Crystal	Symmetry	System	Method	Remark	Result	measured
HoSCl	No. 59	at 8 GPa	HSE06+D3(BJ)	-	theoretical E_g 3.25 eV	-
Cs2LiVI6	No. 164	+3% uniaxial strain along [0001], other dimensions held	vdW-DF2	-	theoretical E_g 0.00 eV	-
Mg2ZnO3	No. 139	+1% biaxial strain in the (100) plane	DFT (PBEsol)	-	c-axis length 12.80 Å; density 4.661 g/cc; ⟨d_NN⟩ 2.121 Å; smallest first-neighbour distance of magnesium 2.119 Å; maximum distance from Mg to its first-shell neighbors 2.130 Å; ε_⊥ (normal to the (100) plane) -0.560 %	-
Hf2ZrCrN4	No. 47	-	r2SCAN+rVV10	doubtful: it includes the strain energy of another functional's geometry	enthalpy of formation -1.76 eV per atom	-
ZrMo3Se8	No. 166	-	r2SCAN+rVV10	-	average volume per atom 21.8 Å³/atom	-
LaErAg2Si2	No. 164	-	DFT (PBEsol)	-	enthalpy of formation -0.59 eV per atom	-
ramsdellite TiO2	-	+1.5% uniaxial strain along [010]	GFN1-xTB (tight binding)	doubtful	average electron effective mass 3.63 mₑ	unstrained TiO2 (anatase, I41/amd): electron mass = 1 m_e (approximate)
GaAl3AsSb3	P3m1	-1% biaxial strain in the (10-10) plane	DFT (PBEsol)	-	average volume per atom 27.3 Å³/atom	-
Sc5Ni	No. 12	-	r2SCAN meta-GGA	-	smallest first-neighbour distance of scandium 2.647 Å; maximum distance from Sc to its first-shell neighbors 3.832 Å	-
MoTi4N5	No. 139	-	SevenNet-0 (machine-learned potential)	-	bulk modulus B 275 GPa	-
NaNCO	R3m	-	DFT (PBEsol)	-	lowest optical phonon frequency at Γ (imaginary shown as negative) 117.3 1/cm; average high-frequency dielectric constant 2.202; directionally averaged long-wavelength refractive index 1.484; double refraction (n_e − n_o) 0.262	refractive index = 1.389 (F5_1 type, at 589 nm, in the basal plane)
PbSi5CGe5	No. 156	-	PET-OMAD-S (machine-learned potential)	doubtful: it relaxed to a cell whose proportions differ from the given one's by over 8%	enthalpy of formation 0.29 eV per atom	-